{"formula": "Sc7Pd3H8", "sg": "P4/mmm", "xc": "r2SCAN", "calculated density [g/cm3]": 4.96, "signed distance to the hull of all other phases (positive above) [meV atom⁻¹]": 3, "E_coh [eV/atom]": 4.09, "density of states at the Fermi level [per eV per atom]": 0.35}
{"formula": "TiGa3Si2", "sg": "Pmma", "xc": "r2SCAN", "calculated density [g/cm3]": 5.07, "signed distance to the hull of all other phases (positive above) [meV atom⁻¹]": 46, "E_coh [eV/atom]": 3.98, "density of states at the Fermi level [per eV per atom]": 0.27}
{"formula": "Hg5Ge8Bi7", "sg": "P21/m", "case": "spin-unpolarized", "xc": "r²SCAN+rVV10", "calculated density [g/cm3]": 8.93, "E_coh [eV/atom]": 2.67, "density of states at the Fermi level [per eV per atom]": 0.145}
{"formula": "CuMnVO4", "sg": "Pnma", "xc": "r²SCAN+U+rVV10", "calculated density [g/cm3]": 4.67, "signed distance to the hull of all other phases (positive above) [meV atom⁻¹]": 92}
{"formula": "FeHfNS2", "sg": "C2/m", "xc": "r²SCAN+rVV10", "calculated density [g/cm3]": 6.21, "signed distance to the hull of all other phases (positive above) [meV atom⁻¹]": 96, "E_coh [eV/atom]": 5.72}
{"formula": "Sm2MgS4", "sg": "Fd-3m", "xc": "r2SCAN", "calculated density [g/cm3]": 4.14, "signed distance to the hull of all other phases (positive above) [meV atom⁻¹]": 60}
{"formula": "RuNbO5", "sg": "P21/c", "xc": "r²SCAN+rVV10", "calculated density [g/cm3]": 5.67, "signed distance to the hull of all other phases (positive above) [meV atom⁻¹]": 58, "E_coh [eV/atom]": 5.90, "density of states at the Fermi level [per eV per atom]": 0.24}
{"formula": "Au2SnO4", "sg": "P21", "xc": "r²SCAN+rVV10", "calculated density [g/cm3]": 9.57, "signed distance to the hull of all other phases (positive above) [meV atom⁻¹]": 67, "E_coh [eV/atom]": 4.07}
{"formula": "Nb2VO3", "sg": "P4/mmm", "xc": "r2SCAN", "calculated density [g/cm3]": 6.64, "signed distance to the hull of all other phases (positive above) [meV atom⁻¹]": 39, "E_coh [eV/atom]": 6.54, "density of states at the Fermi level [per eV per atom]": 0.41}
{"formula": "Nd2Tb4O8(O2)", "sg": "C2/m", "xc": "r2SCAN", "calculated density [g/cm3]": 8.00, "signed distance to the hull of all other phases (positive above) [meV atom⁻¹]": 88}
{"formula": "UPt3", "sg": "Pm-3m", "xc": "r2SCAN", "calculated density [g/cm3]": 19.10, "signed distance to the hull of all other phases (positive above) [meV atom⁻¹]": 11, "E_coh [eV/atom]": 6.50, "density of states at the Fermi level [per eV per atom]": 1.03, "experiment": "UPt3 (DO19 type, P63/mmc): density 19.43 g/cm³ (X-ray density, X-ray diffraction)"}
{"formula": "Cs4SiBr3", "sg": "P-42m", "xc": "r2SCAN", "calculated density [g/cm3]": 3.51, "signed distance to the hull of all other phases (positive above) [meV atom⁻¹]": 72, "E_coh [eV/atom]": 2.91}
{"formula": "Zn3BN3", "sg": "Pnma", "xc": "r2SCAN", "calculated density [g/cm3]": 5.07, "signed distance to the hull of all other phases (positive above) [meV atom⁻¹]": 61, "E_coh [eV/atom]": 3.92}
{"formula": "KBaRuF6", "sg": "I-4", "xc": "r2SCAN", "calculated density [g/cm3]": 4.65, "signed distance to the hull of all other phases (positive above) [meV atom⁻¹]": 58, "E_coh [eV/atom]": 4.54}
{"formula": "Mn2BeAl", "sg": "F-43m", "xc": "r2SCAN", "calculated density [g/cm3]": 4.87, "signed distance to the hull of all other phases (positive above) [meV atom⁻¹]": 146, "E_coh [eV/atom]": 3.57, "density of states at the Fermi level [per eV per atom]": 0.50}
{"formula": "AgGaTeS", "sg": "Cc", "xc": "r²SCAN+rVV10", "calculated density [g/cm3]": 5.53, "signed distance to the hull of all other phases (positive above) [meV atom⁻¹]": 27, "E_coh [eV/atom]": 3.38}